Simulation summary

* ordered BaMg₀.₅Cd₁.₅Ge₂ (#21), (001) plane strained biaxially by -0.5%: HSE volume per atom 24.9 A^3/atom
* RbIn₂BiI₆ (#146): HSE volume per atom 50.2 A^3/atom
* Ag₄SnSb (#12): LDA computed band gap 0.00 eV
* ordered Ta₀.₅Nb₀.₅Mn (#123), constrained to the HfNbMn₂ lattice: LDA density of states within about 0.2 eV of the Fermi energy 0.337 states/eV per atom
* MgPb₃S₂Se₂ (#166): PET-OMAD-S (machine-learned potential) Hill-averaged shear modulus GH 30.73 GPa, E_VRH 77.80 GPa, C11 84.37 GPa, C12 34.67 GPa, C13 41.62 GPa, C33 96.37 GPa
* SnSi5 (I-4m2), +3.6% uniaxial strain along [110], other dimensions held: PET-OMAD-S (machine-learned potential) strain energy 10.07 meV atom⁻¹, uniaxial stress (tension positive) 4.016 GPa
* ordered Cs₀.₅K₀.₅LiTe (#99): MACE-MPA-0 (machine-learned potential) C44 8.99 GPa, ν_VRH 0.220, longitudinal sound velocity vl (polycrystalline) 2.825 km/s, transverse sound velocity vt of the polycrystalline aggregate 1.692 km/s, Debye temperature (elastic) 171.8 K
* stannite-type Cu₂ZnSnS₄, +3% strain along the [100] axis, no transverse cell relaxation: LDA strain energy 5.700 meV atom⁻¹, uniaxial stress (tension positive) 3.194 GPa